r²SCAN gives W on Hf's site next to interstitial H in monoclinic HfO2 (space group P21/c) (net spin 1 μB at charge -2 and 0 μB at charge -3) (remark: such energies were too low in their lab check) a vertical optical transition energy for electron ionization at q = -3 of 1.02 eV.

r²SCAN gives Ti substituting for La (Ti_La) in hexagonal lanthanum oxide (space group P-3m1, no. 164) (net spin 1 μB at charge 0 and 0 μB at charge -1, in a metastable form at charge 0) (remark: the spin is unsure; such energies were too low in their lab check) a vertical optical transition energy for electron ionization at q = -1 of 1.48 eV.